Simulation summary

ionizing electron–AlCl(NiPr$_{2}$) collision in the gas phase that yields the AlCl cation, a neutral NiPr$_{2}$ fragment and 2 free electrons by ωB97M-V//ωB97X-D3(BJ) (remark: not checked against measurements) → thermochemical threshold energy at 0 K 10.93 eV
the gas-phase dissociative ionization e⁻ + HfF3(NH3) → HfF3 + NH3⁺ + 2 e⁻ by CCSD(T)//ωB97X-D3(BJ) (remark: not checked against measurements) → thermochemical threshold energy at 0 K 11.02 eV
reaction Cu(dmap)2* → Cu(CH3N(CH3)CH2C(CH3)O)(dmap)* + H* on Al-terminated θ-CuAl2(001) precovered with 21.9 Cu per nm², 1.83 nm² cell, dmap: 1-dimethylamino-2-propoxide by optB88-vdW//rev-vdW-DF2 (remark: the same calculation in rev-vdW-DF2 missed its lab check on clean surfaces' barriers; the surface itself rearranges; a bond is so stretched that an adsorbate may be little more than its pieces; the layer has a lower arrangement that the search missed; the barrier may be far too high, as the path may not begin at the reactant's lowest pose; the layer rearranges into a lower form than its reference; the layer is metastable) → activation barrier from the adsorbed reactant 1.41 eV
reaction NH$_{2}$* + O* → NH* + OH* on the Ru(10$\bar{1}$5) surface by rev-vdW-DF2 (remark: this method missed its lab check) → activation barrier from the separately adsorbed reactants 1.49 eV
the reaction acac* → CH3C(O)CC(CH3)O* + H* on Ir(111), acac: acetylacetonate by RPBE//rev-vdW-DF2 (remark: not checked against measurements) → reaction energy (each species adsorbed separately) -0.46 eV
P21/c-phase ZrO$_{2}$ with 12.5% of the cation sites taken by Gd and 6.25% of the anion sites taken by F, stress-free, one quasi-random Zr28Gd4O60F4 cell by r²SCAN+rVV10 → effective coordination number of F 2.9, mean bond length of F 2.226 Å
amorphous In-Ga-O with In:Ga = 1:1, O atom (neighbours Ga at 1.95 Å (which has 3 O), In at 2.23 Å (6 O), In at 2.23 Å (6 O), In at 2.37 Å (6 O); 2.6 Å from the defect) at an O vacancy (charge 0; the missing O was bonded to 1 In and 2 Ga; nearest metals Ga at 1.7 Å, Ga at 1.7 Å, In at 2.5 Å, In at 2.9 Å and Ga at 3.2 Å) by r²SCAN (remark: not checked against measurements; a learned potential made the glass; with the core hole its sign may differ) → initial-state O 1s binding-energy shift (relative to its element's mean in the defect-free film) 0.11 eV, initial-state O 1s binding-energy shift (relative to the same atom without the defect) 0.69 eV
amorphous SiO$_{2}$ with 4.1 OH per 100 Å² of surface, reaction O-[C5H15N2Si]* + HfCl4 → O-HfCl3* + [C5H15N2Si]Cl at a full inhibitor layer of tris(dimethylamino)(methyl)silane (bound by SiMe(NMe2)3 + H* → SiC5H15N2* + C2H7N; 1.4 per nm²), less one molecule per cell,, 1.45 nm² cell, gas at 10 Pa by transition-state theory on optB88-vdW//r²SCAN+rVV10 (remark: not checked against measurements; one patch of a glass that a learned potential made; the slab has a lower form; with estimated vibrations) → log10 of the net rate per site in s⁻¹, ignoring competing reactions (150 °C) -9.2, log10 of the net rate per site in s⁻¹, ignoring competing reactions (250 °C) -5.2, log10 of the net rate per site in s⁻¹, ignoring competing reactions (350 °C) -4.2
β-Si3N4(0001) with 6.0 OH and 6.0 NH per nm², carrying the product of O-H* + Ru(EtCp)2 → O-Ru(EtCp)* + EtCpH, reaction Ru(EtCp)* + H2 → RuH(EtCp)* + H* (with that H on an atom that held the fragment), 1.50 nm² cell by HSE06-D3(BJ)//r²SCAN+rVV10 (remark: not checked against measurements; the slab has a lower form) → transition-state energy (relative to the separated reactants) 0.54 eV, reaction energy (from the separated reactants to the adsorbed products) -0.14 eV
interstitial H near the interface of SiO2 on Si(110), 5.2 Å into the amorphous SiO2 from interface 2, bonded to 1 O at charge +1, bonded to 1 Si at charge -1, Fermi level at the VBM of Si, against H2 molecules by r²SCAN (remark: one site in one model; a lower state of another sort isn't counted; not checked against measurements) → formation energy (charge 0) 2.33 eV
gaseous InH2(tBu), name: (tert-butyl)dihydridoindium by B2GP-PLYP-D3(BJ)//ωB97X-D3(BJ) (remark: not checked against measurements) → vertical ionization energy 8.51 eV, adiabatic ionization energy 7.52 eV, vertical electron affinity 0.16 eV, adiabatic electron affinity 0.53 eV, anion vertical detachment energy 1.20 eV
low-density amorphous InGaZnO$_{4}$ (5.24 g/cm³), In atom (bonded to 5 O at 2.06 to 2.23 Å), defect-free, quenched sample 1 by r²SCAN with semicore states (remark: such values missed their lab check, which had only other elements; a learned potential made the glass) → quadrupole coupling C_Q of ¹¹⁵In 232 MHz